First-principles data

GaAl2BN4 (Pc) | r2SCAN | density: 3.97 g/cm3 | E<sub>coh</sub>: 5.59 eV per atom
WN<sub>2</sub> (tungsten dinitride) (Fd-3m), NSP calculation | r2SCAN | density: 4.58 g/cm3 | E<sub>coh</sub>: 6.15 eV per atom [lab value: WN2 (phase not stated): density 7.7 g/cm³ (298 K)]
LaMnRhO<sub>4</sub> (P-1) | r²SCAN+U | density: 7.11 g/cm3 | formation energy with respect to competing phases: 85 meV atom⁻¹ | electronic density of states at the Fermi level N(E<sub>F</sub>): 0.13 per eV per atom
GeMoSe<sub>5</sub> (P1) | r²SCAN+rVV10 | density: 4.97 g/cm3 | formation energy with respect to competing phases: 56 meV atom⁻¹ | E<sub>coh</sub>: 3.76 eV per atom
PdScAlTe<sub>5</sub> (R-3m), NSP calculation | r²SCAN+rVV10 | density: 5.87 g/cm3 | E<sub>coh</sub>: 3.82 eV per atom | electronic density of states at the Fermi level N(E<sub>F</sub>): 0.259 per eV per atom
BaCa<sub>2</sub>O<sub>3</sub> (Pnma) | r2SCAN | density: 3.56 g/cm3 | formation energy with respect to competing phases: 253 meV atom⁻¹ | E<sub>coh</sub>: 5.27 eV per atom
BiMnRhSe<sub>4</sub> (Pnma) | r²SCAN+rVV10 | density: 7.38 g/cm3 | formation energy with respect to competing phases: 51 meV atom⁻¹ | E<sub>coh</sub>: 3.80 eV per atom
ScHf<sub>2</sub>N (C2/m) | r2SCAN | density: 10.17 g/cm3 | formation energy with respect to competing phases: 12 meV atom⁻¹ | E<sub>coh</sub>: 6.47 eV per atom | electronic density of states at the Fermi level N(E<sub>F</sub>): 0.38 per eV per atom
SrCrCoPdP3 (C2/m) | r2SCAN | density: 5.42 g/cm3 | formation energy with respect to competing phases: 128 meV atom⁻¹ | E<sub>coh</sub>: 4.14 eV per atom | electronic density of states at the Fermi level N(E<sub>F</sub>): 0.37 per eV per atom
In<sub>5</sub>Ge<sub>3</sub> (P-3m1) | PBEsol | density: 6.42 g/cm3 | electronic density of states at the Fermi level N(E<sub>F</sub>): 0.28 per eV per atom
Ge<sub>2</sub>Si (C2/m) | r2SCAN | density: 4.40 g/cm3 | formation energy with respect to competing phases: 7 meV atom⁻¹ | E<sub>coh</sub>: 4.14 eV per atom
Mn<sub>2</sub>Rh<sub>2</sub>C (P4/mmm) | r2SCAN | density: 8.45 g/cm3 | formation energy with respect to competing phases: 156 meV atom⁻¹ | E<sub>coh</sub>: 5.17 eV per atom | electronic density of states at the Fermi level N(E<sub>F</sub>): 0.41 per eV per atom
Zr2Fe (I4/mcm), no spin | r2SCAN | density: 7.10 g/cm3 | E<sub>coh</sub>: 5.30 eV per atom | electronic density of states at the Fermi level N(E<sub>F</sub>): 0.791 per eV per atom
TaSn (P-3m1) | r2SCAN | density: 9.39 g/cm3 | formation energy with respect to competing phases: 77 meV atom⁻¹ | E<sub>coh</sub>: 5.59 eV per atom | electronic density of states at the Fermi level N(E<sub>F</sub>): 0.62 per eV per atom
MnFe<sub>3</sub>In<sub>4</sub>O<sub>12</sub> (Pmmn) | r²SCAN+U+rVV10 | density: 6.21 g/cm3 | formation energy with respect to competing phases: 6 meV atom⁻¹
CuSi3 (Cmmm) | r2SCAN | density: 3.50 g/cm3 | formation energy with respect to competing phases: 79 meV atom⁻¹ | E<sub>coh</sub>: 4.42 eV per atom | electronic density of states at the Fermi level N(E<sub>F</sub>): 0.11 per eV per atom
Ta<sub>4</sub>MnFe (P4/mmm) | r2SCAN | density: 14.80 g/cm3 | E<sub>coh</sub>: 6.67 eV per atom | electronic density of states at the Fermi level N(E<sub>F</sub>): 0.377 per eV per atom
Cu<sub>3</sub>CdSbS<sub>5</sub> (P3) | r²SCAN+rVV10 | density: 4.81 g/cm3 | formation energy with respect to competing phases: 70 meV atom⁻¹ | E<sub>coh</sub>: 3.54 eV per atom | electronic density of states at the Fermi level N(E<sub>F</sub>): 0.52 per eV per atom
β-thallium triborate | r²SCAN+rVV10 | density: 4.97 g/cm3 | formation energy with respect to competing phases: 9 meV atom⁻¹ | E<sub>coh</sub>: 6.31 eV per atom
Sr<sub>7</sub>Ga<sub>4</sub>HfTa<sub>4</sub>O<sub>24</sub> (P1) | r2SCAN | density: 7.22 g/cm3 | formation energy with respect to competing phases: 46 meV atom⁻¹ | E<sub>coh</sub>: 6.26 eV per atom
Nb2MnAl5 (P4/nmm) | r2SCAN | density: 4.94 g/cm3 | formation energy with respect to competing phases: 39 meV atom⁻¹ | E<sub>coh</sub>: 4.64 eV per atom | electronic density of states at the Fermi level N(E<sub>F</sub>): 0.35 per eV per atom
Zr<sub>4</sub>CoPd<sub>4</sub>Pb<sub>4</sub> (P-42m) | r2SCAN | density: 10.30 g/cm3 | formation energy with respect to competing phases: 109 meV atom⁻¹ | E<sub>coh</sub>: 4.72 eV per atom | electronic density of states at the Fermi level N(E<sub>F</sub>): 0.34 per eV per atom
Ac<sub>3</sub>MgAgAs<sub>4</sub> (R3m) | r²SCAN+rVV10 | density: 7.19 g/cm3 | formation energy with respect to competing phases: -2 meV atom⁻¹ | E<sub>coh</sub>: 4.53 eV per atom
Sb<sub>3</sub>Te<sub>7</sub> (C2) | r²SCAN+rVV10 | density: 6.39 g/cm3 | formation energy with respect to competing phases: 17 meV atom⁻¹ | E<sub>coh</sub>: 2.67 eV per atom | electronic density of states at the Fermi level N(E<sub>F</sub>): 0.03 per eV per atom